Calculated properties

We ran GGA-PBE on Ni2GeSi (No. 31) (+3% biaxial strain in (001), no Poisson relaxation) and found that its mean nearest-neighbour distance is 2.357 Å, its shortest Ge–neighbor distance in the first coordination shell is 2.409 Å and its longest center-to-vertex distance in the Ge coordination polyhedron is 2.888 Å.